{"formula": "CsCrF4", "sg": "P-62m, No. 189", "xc": "r2SCAN+U+rVV10", "formation enthalpy [eV/atom]": -3.13}
{"formula": "Sr(NH3)2Cl2", "sg": "C2/m, No. 12", "xc": "r2SCAN+rVV10", "formation enthalpy [eV/atom]": -1.07}
{"formula": "ReP2O7", "sg": "R-3, No. 148", "xc": "r2SCANh", "formation enthalpy [eV/atom]": -2.12}
{"formula": "BaRh2Pb2", "sg": "I4/mmm", "xc": "r²SCAN", "formation enthalpy [eV/atom]": -0.41}
{"formula": "KNi2As2", "sg": "P-3m1, No. 164", "xc": "r²SCAN", "formation enthalpy [eV/atom]": -0.38}
{"formula": "double perovskite Ba2MnWO6", "sg": "Fm-3m", "xc": "r²SCAN", "formation enthalpy [eV/atom]": -2.79}
{"formula": "KBa2Zn2N3", "sg": "I4/mmm, No. 139", "xc": "r²SCAN", "formation enthalpy [eV/atom]": -0.38}
{"formula": "Mn9O8F2", "sg": "P2, No. 3", "xc": "r2SCAN+U", "formation enthalpy [eV/atom]": -2.03}
{"formula": "HfCo6Be6", "sg": "Immm, No. 71", "xc": "r²SCAN", "formation enthalpy [eV/atom]": -0.09}
{"formula": "ScVCl6", "sg": "C2/c, No. 15", "xc": "r2SCAN+U+rVV10", "formation enthalpy [eV/atom]": -1.95}
{"formula": "NiFeN", "sg": "P4/mmm, No. 123", "xc": "r²SCAN", "formation enthalpy [eV/atom]": -0.03}
{"formula": "CsAgCd3S4", "sg": "R3m, No. 160", "xc": "r²SCAN", "formation enthalpy [eV/atom]": -0.80}
{"formula": "Li2In3", "sg": "P4/m", "xc": "GGA-PBEsol", "formation enthalpy [eV/atom]": -0.24}
{"formula": "RhTeCl", "sg": "P63/mmc", "xc": "r2SCAN+rVV10", "formation enthalpy [eV/atom]": -0.68}
{"formula": "Sr4MgCrO4(CO3)2", "sg": "C2", "xc": "r2SCAN+U+rVV10", "formation enthalpy [eV/atom]": -2.62}
{"formula": "PdAuF5", "sg": "P-1, No. 2", "xc": "r²SCAN", "formation enthalpy [eV/atom]": -1.28}
{"formula": "Rb3NaBe2F8", "sg": "P-3m1, No. 164", "xc": "r²SCAN", "formation enthalpy [eV/atom]": -3.30}
{"formula": "Hg3(AsO4)I", "sg": "P21, No. 4", "xc": "HSE06+D3", "formation enthalpy [eV/atom]": -0.70}
{"formula": "copper(I) perrhenate (CuReO4)", "sg": "P2/c, No. 13", "xc": "r²SCAN", "formation enthalpy [eV/atom]": -1.44}
{"formula": "Lu2TeI2", "sg": "R-3m, No. 166", "xc": "r2SCAN+rVV10", "formation enthalpy [eV/atom]": -1.26}
{"formula": "Li3Ni2RuO6", "sg": "C2", "xc": "r2SCAN+U", "formation enthalpy [eV/atom]": -1.66}
{"formula": "Na3AuF4", "sg": "P-3m1, No. 164", "xc": "HSE", "formation enthalpy [eV/atom]": -2.30}
{"formula": "BiPtSe", "sg": "R3m, No. 160", "xc": "r2SCAN+D4", "formation enthalpy [eV/atom]": -0.28}
{"formula": "RuSi4P4", "sg": "Cc, No. 9", "xc": "r²SCAN", "formation enthalpy [eV/atom]": -0.31}